r²SCAN shifted to the HSE06 gap gives Na3Cu(CO3)(PO4) (P21/m) a static index of refraction (electronic only) of 1.60, an ion-clamped dielectric constant of 2.56, an index of refraction n for 589 nm light of 1.62, a Δn(λ → ∞) of 0.072, a birefringence at a wavelength of 589 nm of 0.083 and a constringence of 36.